Computed values

HSE run on P42/nmc ZrO2 with S replacing 1.56% of the anions, fully relaxed Zr32O63S supercell (remark: not checked against measurements; the tetragonal cell is distorted, and is tetragonal only on average) finished: mean optical permittivity = 4.72
GGA-PBEsol run on P21/c-phase Hf0.5Zr0.5O2 with 6.25% of the cation sites taken by Sc and 3.12% of the anion sites taken by Cl, σ = 0, single SQS configuration, Hf15Zr15Sc2O62Cl2 (remark: not checked against measurements) finished: mean optical permittivity = 5.21
r²SCAN run on P42/nmc tetragonal Hf0.5Zr0.5O2 containing 3.12% gallium and 3.12% phosphorus on the metal sites, σ = 0, single SQS configuration, Hf15Zr15GaPO64 (remark: not checked against measurements; the tetragonal cell is distorted, and is tetragonal only on average) finished: mean optical permittivity = 4.81
r²SCAN run on monoclinic Hf0.5Zr0.5O2, space group P21/c, with Sr on 6.25% and W on 6.25% of cation sites, σ = 0, single SQS configuration, Hf14Zr14Sr2W2O64 (remark: not checked against measurements) finished: mean optical permittivity = 4.77
GGA-PBEsol run on monoclinic HfO2, space group P21/c, with Ba on 6.25% and Nb on 12.5% of cation sites, σ = 0, single SQS configuration, Hf26Nb4Ba2O64 (remark: not checked against measurements) finished: mean optical permittivity = 5.20
DFT-LDA run on P21/c-phase ZrO2 with 3.12% of the cation sites taken by Al and 1.56% of the anion sites taken by Cl, σ = 0, single SQS configuration, Zr31AlO63Cl (remark: not checked against measurements) finished: mean optical permittivity = 5.26
r2SCAN+rVV10 run on tetragonal (P42/nmc) Hf0.5Zr0.5O2 with Al on 3.12% of the cation sites and P on 3.12% of the cation sites, stress-free, one quasi-random Hf15Zr15AlPO64 cell (remark: not checked against measurements; the tetragonal cell is distorted, and is tetragonal only on average; the cell is held, and may deform if free) finished: mean optical permittivity = 4.81
r²SCAN run on P42/nmc tetragonal ZrO2 containing 3.12% silicon and 3.12% cerium on the metal sites, σ = 0, single SQS configuration, Zr30SiCeO64 (remark: not checked against measurements) finished: mean optical permittivity = 5.09
r2SCAN+rVV10 run on non-centrosymmetric orthorhombic Pca21 HfO2 co-substituted with N on 1.56% of the anion positions and H on 1.56% of the anion positions, fully relaxed Hf32O62NH supercell (remark: not checked against measurements) finished: mean optical permittivity = 4.79
HSE run on P42/nmc tetragonal ZrO2 containing 6.25% strontium and 12.5% tantalum on the metal sites, σ = 0, single SQS configuration, Zr26Ta4Sr2O64 (remark: not checked against measurements; the tetragonal cell is distorted, and is tetragonal only on average) finished: mean optical permittivity = 4.59
DFT-LDA run on t-Hf0.5Zr0.5O2 (space group P42/nmc) with 3.12% Sr on cation sites, 1.56% compensating V_O and 1.56% uncompensated V_O, each per O site, σ = 0, single SQS configuration, Zr16Hf15SrO62 (remark: not checked against measurements; the tetragonal cell is distorted, and is tetragonal only on average) finished: mean optical permittivity = 5.65
r²SCAN run on tetragonal (P42/nmc) Hf0.5Zr0.5O2 with Zn on 3.12% of the cation sites and compensating vacancies on 1.56% of the O sites, clamped to the polar phase's (111) plane at +2% biaxial strain, in its own lowest orientation, one quasi-random Zr16Hf15ZnO63 cell (remark: not checked against measurements; the tetragonal cell is distorted, and is tetragonal only on average) finished: mean optical permittivity = 4.81
r²SCAN run on tetragonal (P42/nmc) Hf0.5Zr0.5O2 with N on 3.12% of the anion sites and compensating vacancies on 1.56% of the O sites, clamped to the polar phase's (111) plane at -2% biaxial strain, in its own lowest orientation, one quasi-random Hf16Zr16O61N2 cell (remark: not checked against measurements; the tetragonal cell is distorted, and is tetragonal only on average) finished: mean optical permittivity = 4.77
DFT-LDA run on HfO2:(Y,Mo) in the polar Pca2₁ phase, on 12.5% and 6.25% of cation sites respectively, σ = 0, single SQS configuration, Hf26Y4Mo2O64 (remark: not checked against measurements) finished: mean optical permittivity = 5.36
r2SCAN+rVV10 run on charge-compensated Pr-doped tetragonal ZrO2 (P42/nmc) with Pr on 12.5% of cation sites and vacancies on 3.12% of O sites, σ = 0, single SQS configuration, Zr28Pr4O62 (remark: not checked against measurements) finished: mean optical permittivity = 5.00
DFT-LDA run on P42/nmc tetragonal Hf0.5Zr0.5O2 containing 9.38% scandium and 9.38% vanadium on the metal sites, σ = 0, single SQS configuration, Hf13Zr13Sc3V3O64 (remark: not checked against measurements) finished: mean optical permittivity = 5.61